Task: estimate the HSE06 result for VRu$_2$Zn (P4/mmm).
Answer: N(E) within ~0.2 eV of E$_F$ 0.439 states/eV per atom and Fermi-surface average of v$_F$ 4.850 10⁵ m/s

Task: estimate the r2SCAN result for LaIrAl$_6$ (P4/mmm) (remark: without LO-TO splitting).
Answer: maximum zone-center phonon frequency (no LO-TO splitting) 421 1/cm

Q: What does TASK give for MgCdZn$_4$O$_6$ (P3m1)?
A: The hole effective mass (harmonic mean over directions) is 1.092 mₑ.

Q: What does HSE06 give for CaV$_2$Ga$_4$ (I4/mmm)?
A: The N(E) within ~0.2 eV of E$_F$ is 0.298 states/eV per atom, the polycrystalline shear modulus in the Voigt-Reuss-Hill approximation is 77.86 GPa, the E$_{VRH}$ is 189.4 GPa, the stiffness matrix element C11 is 191.3 GPa, the stiffness matrix element C12 is 87.27 GPa and the stiffness matrix element C13 is 48.39 GPa.